With r2SCAN ΔSCF on r2SCAN+rVV10 geometries, we obtain for a Se atom (in HSe, which has no bond to the surface; bonded to H; accepting 4 H bonds from N) of reacted H2Se (split into HSe (with no bond to the surface) and H (on N)) on β-Si3N4(0001) with 6.0 NH2 and 6.0 NH per nm² (coverage 0.67 per nm²) (remark: its lab check passed, but had no case like this; its calibration, in a metal, may not carry over; other products may be lower) a core-level Se 3d5/2 binding energy (from the vacuum level of the adsorbate-free surface, calibrated to one measured line) of 56.95 eV. Calculations on N on O's site in amorphous InGaZnO4 of low density (5.24 g/cm³) (at an O site originally bonded to Zn at 1.99 Å, Zn at 2.00 Å, In at 2.05 Å, In at 2.16 Å) with HISS (remark: a learned potential made the glass; not checked against measurements, and a related check on crystals missed; a single hole may be bound too weakly; one site in one model) yield an effective correlation energy U of -0.31 eV.